{"compound": "AlN(0001) with 75% F coverage relative to the top-layer Al sites", "system": "surface Al atom (bonded to H and 3 N; 1.9 Å below the adsorbate-free surface's top heavy atom) beside intact adsorbed SiH4, surface coverage 1.00 nm⁻²", "method": "r²SCAN ΔSCF on r²SCAN+rVV10 geometries", "remark": "its lab check passed, but had no case like this; the slab has an unscreened polarization field; a bond of the surface opens", "final-state contribution to the Al 2p3/2 core-level shift relative to the substrate peak [eV]": 0.07}